| compound | space group | functional | shear modulus [GPa] | Young's modulus [GPa] |
|---|---|---|---|---|
| FeCo4Ga3 | P4/mmm, no. 123 | DFT (r2SCAN) | 98 | 250 |
| Zn7Rh(O2)8 | P-1, no. 2 | DFT (r2SCAN) | 68 | 178 |